monoclinic TiZr$_2$SiO$_8$ (Pm, monoclinic) by DFT-PBEsol (remark: doubtful: the cell and its end members may not have kept one structure) → alloy formation enthalpy from the Pmn21 parent compounds ZrTiO$_4$ and ZrSiO$_4$ 0.827 meV per atom